Simulation summary

Within MACE-MPA-0 (machine-learned potential), Cu4Hg2SnGeSe8 (Amm2) is found to have a formation energy of -0.27 eV/atom.

Within SCAN+rVV10, YWP3 (Cmcm) is found to have a formation energy of -0.35 eV/atom.

B7NP6 (I-4m2) was studied in PBEsol, where its formation energy equals -0.37 eV/atom.

Within PBEsol, Pd5PbP (P4/mmm) is found to have a formation energy of -0.44 eV/atom.

Within PBEsol, Ge3AsO4F3 (P1) is found to have a formation energy of -1.58 eV/atom.

KZnCl3 (Pm-3m) was studied in SevenNet-l3i5 (machine-learned potential), where its formation energy equals -1.45 eV/atom.

Within PBEsol, ZrTiSiGe (Pmmm) is found to have a formation energy of -0.57 eV/atom.

Rb4CsH5 (R-3m) was studied in vdW-DF3-opt2 (remark: doubtful: it includes the strain energy of another functional's geometry), where its formation energy equals -0.26 eV/atom.

GdC2 (C2/m) was studied in PBEsol, where its formation energy equals -0.30 eV/atom. As measured, GdC2 (I4/mmm) has a formation enthalpy of -25 kcal/mol (298 K).

Ta2Ru4NiPt (P4/mmm) was studied in r²SCAN, where its formation energy equals -0.38 eV/atom.

KLaI4 (P4/mmm) was studied in BEEF-vdW, where its formation energy equals -1.69 eV/atom.

Cs2Na2HgSb2 (R-3m) was studied in AM05 (remark: doubtful: it includes the strain energy of another functional's geometry), where its formation energy equals -0.34 eV/atom.

Within r²SCAN, Y3AlN (Pm-3m) is found to have a formation energy of -1.10 eV/atom.

Within MACE-MPA-0 (machine-learned potential), MoW3Te8 (P-1) (remark: doubtful: it includes the strain energy of another functional's geometry) is found to have a formation energy of -0.17 eV/atom.

Within PBEsol, Cr8Sn (I4/mmm) is found to have a formation energy of 0.37 eV/atom.

Ag3NbSeTe3 (R3m) was studied in r²SCAN, where its formation energy equals -0.37 eV/atom.

Cs2Hg2S3 (C2/m) was studied in r²SCAN+D3(BJ) (remark: doubtful: it includes the strain energy of another functional's geometry), where its formation energy equals -0.80 eV/atom.

Within PBEsol+D3(BJ), CsGeI2Br (Pmmm) is found to have a formation energy of -1.26 eV/atom.

RbCdCl2Br (P4/mmm) was studied in PET-OMAD-S+D3(BJ) (machine-learned potential), where its formation energy equals -1.51 eV/atom.

Cd4Zn4Se7Te (Pmm2) was studied in PET-OMat-S (machine-learned potential), where its formation energy equals -0.62 eV/atom.

HfSe2 (Pa-3) was studied in WC (remark: doubtful: it includes the strain energy of another functional's geometry), where its formation energy equals -1.04 eV/atom.

MgMn4S3Se2 (R3m) was studied in MACE-MPA-0 (machine-learned potential) (remark: not the ground state), where its formation energy equals -0.66 eV/atom.

HfCoGe2 (P4/nmm) was studied in LDA, where its formation energy equals -0.61 eV/atom.

Within rVV10, C5H4N2O2 (P21/m) is found to have a formation energy of -0.36 eV/atom.

C5As4 (R3c) was studied in r²SCAN+D3(BJ), where its formation energy equals 1.38 eV/atom.

Within HSE06, In3Se3S (R-3m) is found to have a formation energy of -0.55 eV/atom.

ScAgGa (P-6m2) was studied in LDA, where its formation energy equals -0.52 eV/atom.

Within MACE-MPA-0 (machine-learned potential), Ga5N3As2 (Cm) is found to have a formation energy of -0.21 eV/atom.

Within PET-OMat-S (machine-learned potential), Re3Cr2 (P4/mmm) is found to have a formation energy of 0.09 eV/atom.

CuSnBi (P-43m) was studied in r²SCAN, where its formation energy equals 0.17 eV/atom.

Within PBEsol, Co3AgAl3 (I4mm) is found to have a formation energy of -0.12 eV/atom.

Within OFR2, Au4Ag4Si (I4/mmm) (remark: doubtful: it includes the strain energy of another functional's geometry) is found to have a formation energy of 0.03 eV/atom.